formula & symmetry & theory & remark & mixing energy relative to HgTlCl and CdTlCl in the P4/nmm structure [meV atom⁻¹] \\
\hline
CdHg$_{3}$Tl$_{4}$Cl$_{4}$ & I$\bar{4}$2m, #121 & vdW-DF3-opt1 & doubtful: it includes the strain energy of another functional's geometry & -1.804 \\